According to r²SCAN, O substituting for N (next to 2 Ta, 3 Ti and 1 Zr) in monoclinic ZrTi$_{2}$TaN$_{4}$ in #10 (1 in 16) has a density of states within about 0.4 eV of the Fermi level of 0.382 states/eV per atom.

At the r²SCAN level, a neutral Si-on-Ga antisite defect (4-fold site) in tetragonal La$_{2}$Pt$_{4}$Ga$_{3}$Si in #115 (30-atom cell) shows a density of states within about 0.4 eV of the Fermi level of 0.507 states/eV per atom.

According to r2SCAN+rVV10, trigonal Zr$_{3}$Ti$_{3}$NiSb$_{2}$ in #157 has a density of states within about 0.4 eV of the Fermi level of 0.884 states/eV per atom.

At the HISS level, Y7Ni2Se2 in Imm2 shows a density of states within about 0.4 eV of the Fermi level of 0.586 states/eV per atom.